{"compound": "Mn2Mg25Se27", "space_group": "Imm2", "system": "close pair", "method": "HSE06", "calculated width of the largest electronic gap close to EF [eV]": 3.133, "calculated occupied-unoccupied gap [eV]": 3.133, "total spin moment ms of the cell [μB]": 10, "highest spin moment of any atom [μB]": 4.568, "defect pairing energy (negative when pairing is favourable) [eV]": 0.010}
{"compound": "ordered Ta0.375Nb0.625P", "space_group": "Cm", "system": "substitutional Bi impurity at the P site (Bi_P) (site 4 of 8), 1 in 16", "method": "r2SCAN", "ΔE_sub [eV]": 4.2}
{"compound": "HgCaO2", "space_group": "P63/mmc", "method": "HSE06", "calculated band gap [eV]": 3.9}
{"compound": "AuBaGe", "space_group": "P-6m2", "system": "(11-20) facet, 11.1 Å film", "method": "r2SCAN+SOC", "remark": "doubtful: it includes the strain energy of another functional's geometry", "surface energy per unit area [J/m^2]": 0.7}
{"compound": "Ir7NiSn2Ge2", "space_group": "Cm", "method": "r2SCAN", "mean bond length at the Ge site for 9-fold coordination [angstrom]": 2.637, "mean bond length at the Sn site for 9-fold coordination [angstrom]": 2.734}
{"compound": "CrAlF6", "space_group": "R-3", "system": "(11-20) surface, 12.4 Å film", "method": "r2SCAN+rVV10", "highest spin moment of any atom [μB]": 2.545}
{"compound": "Ag2Pd9Cr", "space_group": "P4/mmm", "system": "substitutional Fe impurity at the Cr site (Fe_Cr), 1 in 4", "method": "r2SCAN", "remark": "not the ground state", "DOS within ~0.4 eV of EF [states/eV per atom]": 0.996, "spin polarization around the Fermi energy [%]": 11.37, "highest spin moment of any atom [μB]": 3.563}
{"compound": "SnCuCoSc", "space_group": "F-43m", "system": "neutral Sc vacancy defect (Vac_Sc), 32-atom cell, from the pure elements", "method": "AM05", "remark": "doubtful: it includes the strain energy of another functional's geometry", "defect formation energy [eV]": 1.3}